Simulation summary

Within PBEsol, a neutral Au vacancy in monoclinic Ba8RhAu2Cu [#10] (supercell size: 24 atoms, reference: pure elements) is found to have a formation energy of 1.21 eV. Within PBEsol, a neutral Mg vacancy (site 3 of 3) in Mg7Sb [P-6m2] (48-atom cell, Mg-rich) (remark: doubtful) is found to have a formation energy of 0.64 eV. Within rev-vdW-DF2, a neutral Nb-on-Ir antisite defect in tetragonal Ta2NbIr [#131] (supercell size: 32 atoms, reference: pure elements) (remark: doubtful: it includes the strain energy of another functional's geometry) is found to have a formation energy of 2.10 eV. A neutral Al-on-Ag antisite defect (site 1 of 3) in orthorhombic ordered BaAg2Ga1.5Al0.5 [#21] (supercell size: 30 atoms, reference: pure elements) was studied in vdW-DF3-opt2 (remark: doubtful: it includes the strain energy of another functional's geometry), where its formation energy equals -0.42 eV. Within GAM, a neutral K vacancy in orthorhombic CsKSb3 [#69] (supercell size: 30 atoms, reference: pure elements) is found to have a formation energy of 1.24 eV. Within r²SCAN, a neutral Ag-on-In antisite defect in rhombohedral Pd2AgCuIn [#160] (supercell size: 35 atoms, reference: pure elements) is found to have a formation energy of -0.27 eV. A neutral S vacancy in orthorhombic NaPdPS4 [#69] (supercell size: 28 atoms, reference: pure elements) was studied in MACE-MPA-0 (machine-learned potential), where its formation energy equals 1.72 eV. Neutral interstitial Ga in rhombohedral Ga6AlAs6Sb [#160] (supercell size: 42 atoms, reference: pure elements) was studied in LDA (remark: doubtful: it includes the strain energy of another functional's geometry), where its formation energy equals 2.01 eV. A neutral O vacancy in KLi6IrO6 [R-3m] (28-atom cell, from the pure elements) was studied in PBEsol, where its formation energy equals 4.12 eV. A neutral Zn-on-Rh antisite in RhCu2Zn5 [C2/m] (32-atom cell, from the pure elements) was studied in r²SCAN+D3(BJ)-ATM, where its formation energy equals 1.68 eV. Within r²SCAN+rVV10, a neutral Al vacancy in tetragonal Ni9AlGe2 [#123] (supercell size: 48 atoms, reference: pure elements) (remark: doubtful: it includes the strain energy of another functional's geometry) is found to have a formation energy of 3.89 eV. Within r²SCAN+D3(BJ), a neutral S-on-Se antisite (site 5 of 6) in TaSn3S2Se6 [P3m1] (36-atom cell, from the pure elements) is found to have a formation energy of -0.29 eV. Within PBEsol, a neutral Sc vacancy (next to 2 As, 3 Bi and 1 P) in Sc4PAsBi2 [P2/m] (32-atom cell, from the pure elements) is found to have a formation energy of 3.23 eV. A neutral Sn-on-Ag antisite defect (site 4 of 6) in tetragonal Ag15InSn4 [#123] (supercell size: 40 atoms, reference: pure elements) was studied in MACE-MPA-0 (machine-learned potential), where its formation energy equals 0.46 eV. A neutral H interstitial defect in monoclinic Cs2BaSn2Te4 [#12] (supercell size: 27 atoms, reference: pure elements) was studied in r²SCAN+rVV10, where its formation energy equals 1.11 eV. Within HSE06, a neutral Sb-on-N antisite in Ga4NP2Sb [P3m1] (32-atom cell, from the pure elements) (remark: doubtful: it includes the strain energy of another functional's geometry) is found to have a formation energy of -1.19 eV.